r2SCAN gives a Ga atom (neighbours O at 1.86, 1.92, 1.92, 1.94 and 2.02 Å; nearest metal Ga at 2.82 Å; 4.04 Å from the defect) at interstitial H (charge 0; as H on metal; nearest metals Ga at 2.0 Å, Ga at 2.4 Å, Ga at 2.9 Å, Ga at 3.0 Å and Ga at 3.0 Å) in amorphous Ga-Zn-O with Ga:Zn = 5:1 (remark: a learned potential made the glass; this form is never the stable one in HSE06) a net s spin on the atom (in its PAW sphere) of 0.001 electrons, a net p spin on the atom (in its PAW sphere) of 0.002 electrons and a net d spin on the atom (in its PAW sphere) of 0.001 electrons.
r2SCAN+rVV10 predicts that (0001)-oriented wurtzite Al$_{0.67}$Sc$_{0.33}$N between shorted (111)-oriented platinum electrodes (8 cation planes thick, ordered alloy with zigzag chains of the rarer cation, fcc Pt strained to fit the film, single domain, with 1 N added for each outermost cation at its top interface, polarized away from the top interface, at the interface that the polarization points away from) (remark: not checked against measurements; an interface reacted) has an areal density of contacts from the film's N to the electrode's Pt of 10.9 per nm², a shortest length of contacts from the film's N to the electrode's Pt of 1.93 Å and a mean length of contacts from the film's N to the electrode's Pt of 2.00 Å.